DFT results

| Compound | Space group | System | Theory | Result |
|---|---|---|---|---|
| quartz (silica) | P3_221 | O–H complex (O_{i}–H_{i}), C1 geometry, q = -1 | r²SCAN | bond length H-O (at the defect) 0.957 Å; distance H···O (to the nearest acceptor that the defect's H faces) 2.127 Å; bond length O-Si (the shortest at the defect) 1.580 Å; net spin moment 0 μB |
| monoclinic ZrO2 | P21/c | Hf on Zr's site next to interstitial H, charge +1, C1 symmetry | HSE06 at r2SCAN's lattice | bond length H-O (at the defect) 0.975 Å; distance H···O (to the nearest acceptor that the defect's H faces) 1.94 Å |